First-principles data

The etch step (*Ge)GeCl3 + Cl(g) → *Ge• + GeCl4(g) (Cl• breaking the last Ge-Ge back bond; once the site has reacted with 2 HCl) on Ge(111), with one H on each top Ge atom (1.25 nm² cell) was studied in rev-vdW-DF2//r2SCAN+rVV10 (remark: not checked against measurements; its electronic state is in doubt), where its desorption energy of the volatile product equals 0.35 eV.

The reaction O-H* + Zr(NMe2)4 → O-Zr(NMe2)3* + HNMe2 (first ligand exchange) on hydroxylated monoclinic HfO2(-111), with 2.3 terminal OH, 2.3 bridging OH and 2.3 H2O per nm² (1.31 nm² cell) was studied in RPBE//r2SCAN+rVV10 (remark: not checked against measurements; includes a rearrangement after desorption; other bonds change too), where its desorption energy of the gas-phase product equals -0.70 eV.

Within RPBE//r2SCAN+rVV10, the etch step (*Si)SiF3 + Cl(g) → *Si• + SiClF3(g) (Cl• breaking the last Si-Si back bond; once the site has reacted with 2 F2) on F-terminated Si(111) with one F per top-layer Si atom (lateral cell area of 1.15 nm²) (remark: not checked against measurements; an adsorbed atom starts beneath the surface; its electronic state is in doubt) is found to have a desorption energy of the volatile product of -0.28 eV.

Within r2SCAN+rVV10, the etch step (*O)3Si(NH2) + HF(g) + HF(g) → (*O)2SiF(NH2) + *OH + HF(g) (HF breaking the Si-O back bond, with a second HF as the proton's relay) on NH$_2$-terminated α-cristobalite SiO$_2$(101) at 4.9 NH$_2$ nm⁻² (periodic slab with a lateral area of 1.63 nm²) (remark: not checked against measurements; a better way to the gas may need less; the surface is metastable, as it has a lower form) is found to have a desorption energy E$_{des}$ of the volatile product of 0.65 eV.